DFT (PBEsol) predicts that BaCaTi2O6 (space group Amm2) has a ΔHf of -3.2 eV per atom. PBE+U gives Tl2Co2O3 (space group P43212) a ΔHf of -0.9 eV per atom. DFT (LDA) predicts that NbWS3Te (space group P3m1) (remark: doubtful: it includes the strain energy of another functional's geometry) has a ΔHf of -0.9 eV per atom. PBE+U predicts that MnPdF4 (manganese palladium fluoride) (space group I4/mcm) has a ΔHf of -2.2 eV per atom. DFT (LDA) gives CrTi3HfN5 (chromium titanium hafnium nitride) (space group I4mm) (remark: doubtful: it includes the strain energy of another functional's geometry) a ΔHf of -2.1 eV per atom. MACE-MPA-0 (machine-learned potential) gives Pb3HfTi2O9 (lead hafnium titanium oxide) (space group Pmm2) a ΔHf of -2.5 eV per atom. DFT (PBEsol) gives Ca2NCl (calcium nitride chloride) (space group P-3m1) a ΔHf of -1.6 eV per atom. PET-OMat-S (machine-learned potential) gives Li2MgMnPd4 (space group R-3m) a ΔHf of -0.5 eV per atom.